Simulation summary

The etch step (*Si)GeH(OH)2 + HF(g) + H2O(g) → *SiH + GeHF(OH)2(g) + H2O(g) (HF breaking the last Ge-Si back bond, with H2O as the proton's relay) on H/Si(111) at a coverage of one H on every top-layer Si atom (1.15 nm² cell) was studied in transition-state theory on RPBE//r2SCAN+rVV10 (remark: r2SCAN+rVV10 missed its lab check on barriers), where its log10 of the rate constant in s⁻¹ for reaction from the adsorbed state at 25 °C equals -19.7, its log10 of the rate constant in s⁻¹ for reaction from the adsorbed state at 250 °C equals -5.7 and its log10 of the rate constant in s⁻¹ for reaction from the adsorbed state at 600 °C equals 1.7. The reaction Cl* + H* → HCl(g) (recombinative desorption) at the two atoms of one dimer (Ge-Cl and Ge-H) on otherwise clean Si(001)-2×1, with its top three layers of Ge (2.36 nm² cell) was studied in transition-state theory on r2SCAN+rVV10 (remark: this method missed its lab check on barriers), where its log10 k (k in s⁻¹) at 400 °C equals -0.6, its log10 k (k in s⁻¹) at 600 °C equals 2.6, its log10 k (k in s⁻¹) at 800 °C equals 4.6 and its log10 k (k in s⁻¹) at 1000 °C equals 6.0. Within transition-state theory on HSE06-D3(BJ)//r2SCAN+rVV10, the reaction O-SiMe3* + BCl3 → O-BCl2* + SiMe3Cl (inhibitor's displacement; following O-H* + SiMe3(NMe2) → O-SiMe3* + HNMe2; the grafted Si is bonded to one O of the surface) on α-cristobalite SiO2(101) with 4.9 single silanols per nm² (1.63 nm² cell) (remark: not checked against measurements) is found to have a log10 of the rate constant in s⁻¹ from the adsorbed state at 300 °C of -5.8 and a log10 of the rate constant in s⁻¹ from the adsorbed state at 400 °C of -3.2.